Computed values

Sc5Sb3S (space group P63/mcm), In substituting for Sc (8-fold site), 3.33% In; r2SCAN; cell length a 8.487 angstrom; lattice parameter c 6.185 angstrom; average bond length at the dopant site (8 nearest neighbors) 3.098 angstrom; lattice volume change on a per-atom basis 0.688 %
Cs$_{2}$NbClI$_{5}$ (space group I4mm), Br on the Cl site, 1 in 4; r2SCAN; substitution energy E$_{sub}$ 0.4 eV